{"compound": "Y2PdTe2", "space_group": "P-4m2", "method": "r2SCAN+rVV10", "calculated bandgap [eV]": 0.00}
{"compound": "RbAlS2", "space_group": "I4/mcm", "method": "r2SCAN+rVV10", "D_calc [g/cm3]": 3.01, "energy relative to competing phases [meV atom⁻¹]": 67, "cohesive energy (E_coh) [eV per atom]": 4.16}
{"compound": "ScZrCd2", "space_group": "Pm-3m", "method": "DFT-r2SCAN", "formation energy [eV per atom]": -0.21}
{"compound": "KNaHF", "space_group": "R3m", "method": "the Bethe-Salpeter equation (on r2SCAN's bands)", "BSE binding energy of the lowest singlet exciton [eV]": 2.057, "splitting between the lowest singlet and the lowest bright exciton [meV]": 0.000, "energy spacing from the lowest singlet exciton (S_1) to the first nondark one [meV]": 0.000, "total oscillator strength per unit volume of the lowest-energy bright exciton [per nm³]": 8.68, "f_osc (first bright exciton, optimal polarization) [per nm³]": 13.0, "ΔE_ST [meV]": 545.4}